compound; space group; system; method; remark; result
monoclinic ordered SnPbS₀.₅TeSe₀.₅; Pm; -; rev-vdW-DF2; -; lowest optical phonon at the zone centre (negative if imaginary) 16.58 cm⁻¹
tetragonal Ga₂Co₂Sr; I4/mmm; -; r2SCAN; -; lowest optical phonon at the zone centre (negative if imaginary) 105.2 cm⁻¹
rhombohedral ordered Ga₀.₂₅Al₀.₇₅Sb₀.₂₅As₀.₇₅; R3m; -; r2SCAN; -; lowest optical phonon at the zone centre (negative if imaginary) 48.05 cm⁻¹
ilmenite nickel titanium oxide; R3̄; -; PET-OMat-S (machine-learned potential); not the ground state; lowest optical phonon at the zone centre (negative if imaginary) 182.2 cm⁻¹
Mg3CdS4; R-3m; -; PBEsol; -; "lowest optical phonon at the zone centre (negative if imaginary) 82.57 cm⁻¹; mean electronic relative permittivity 6.271; long-wavelength refractive index (mean over directions) 2.504; birefringence (extraordinary less ordinary index) -0.007"
Nb3CoAl3Ga2; P-62m; -; PBEsol; -; lowest optical phonon at the zone centre (negative if imaginary) 119.9 cm⁻¹
trigonal lithium hexafluoroplumbate (Li₂PbF₆); P3̄1m; -; LDA; -; lowest optical phonon at the zone centre (negative if imaginary) 125.0 cm⁻¹
orthorhombic Mo₄WNb; Cmmm; -; SevenNet-l3i5 (machine-learned potential); -; lowest optical phonon at the zone centre (negative if imaginary) 121.9 cm⁻¹
CaMgTl2BrCl5; P1; at 1 GPa; PBEsol; -; "lowest optical phonon at the zone centre (negative if imaginary) 20.78 cm⁻¹; mean electronic relative permittivity 3.905; long-wavelength refractive index (mean over directions) 1.976"
trigonal Sr₂SI₂; P3̄m1; -; LDA; -; lowest optical phonon at the zone centre (negative if imaginary) 48.43 cm⁻¹
tetragonal indium niobate (InNbO₄); I4₁md; -; PBEsol; -; lowest optical phonon at the zone centre (negative if imaginary) 42.88 cm⁻¹
rhombohedral ordered In₀.₇₅Ga₀.₂₅P₀.₂₅Sb₀.₇₅; R3m; at 2 GPa; PET-OMat-S (machine-learned potential); -; lowest optical phonon at the zone centre (negative if imaginary) 24.32 cm⁻¹